Calculated properties

Compound & Symmetry & Method & Computed minimum direct band gap [eV] \\
\hline
orthorhombic Bi$_{2}$S$_{6}$SnZr & Cmc2$_{1}$ & r2SCAN+rVV10 & 1.31 \\